Task: estimate the r2SCAN result for La6Ni2Ga (space group Immm).
Answer: mean Bader charge (La) 0.78 e, mean Bader charge (Ni) -1.50 e and mean Bader charge (Ga) -1.66 e

Task: estimate the r2SCAN+rVV10 result for monoclinic Y6GeBi2Te3 (space group C2/m, #12).
Answer: mean Bader charge (Y) 1.70 e, mean Bader charge (Ge) -2.23 e, mean Bader charge (Bi) -1.76 e and mean Bader charge (Te) -1.48 e

Q: What does r2SCAN+rVV10 give for monoclinic La6Bi3As2Se (space group C2/m, #12)?
A: The mean Bader charge (La) is 1.59 e, the mean Bader charge (Bi) is -1.54 e, the mean Bader charge (As) is -1.75 e and the mean Bader charge (Se) is -1.42 e.

Task: estimate the r2SCAN result for triclinic Na4HfO4 (space group P-1, #2).
Answer: mean Bader charge (Na) 0.86 e, mean Bader charge (Hf) 2.42 e and mean Bader charge (O) -1.47 e

Task: estimate the r2SCAN result for Ca2AgZnN (space group P21/m).
Answer: mean Bader charge (Ca) 1.37 e, mean Bader charge (Ag) -1.02 e, mean Bader charge (Zn) 0.13 e and mean Bader charge (N) -1.86 e

Q: What does r2SCAN give for monoclinic Eu2(CN2)Br2 (space group C2/m, #12)?
A: The mean Bader charge (Eu) is 1.57 e, the mean Bader charge (C) is 1.71 e, the mean Bader charge (N) is -1.65 e and the mean Bader charge (Br) is -0.78 e.

Task: estimate the r2SCAN result for tetragonal Sc4AlGe7 (space group I-4m2, #119).
Answer: mean Bader charge (Sc) 1.49 e, mean Bader charge (Al) 0.69 e and mean Bader charge (Ge) -0.95 e

Q: What does r2SCAN give for rhombohedral ordered Cd0.8Zn0.2O (space group R3m, #160)?
A: The mean Bader charge (Cd) is 1.20 e, the mean Bader charge (Zn) is 1.26 e and the mean Bader charge (O) is -1.21 e.